Computed values

| Compound | System | Method | Remark | ∫(ρ↑ − ρ↓) dV over the atom's Voronoi cell [electrons] |
|---|---|---|---|---|
| baddeleyite-type HfO2 | F–S complex (F(O)–S(O)), charge 0, spin 1/2, on the O site with 3 Hf at a mean 2.08 Å and the O site with 3 Hf at a mean 2.08 Å, about C1 symmetry, nucleus: Hf with 7 O at 2.04 to 2.27 Å, 5.61 Å from the atom with the most spin | DD-PBE0 on HSE06 geometries | this charge is never the stable one | 0.005 |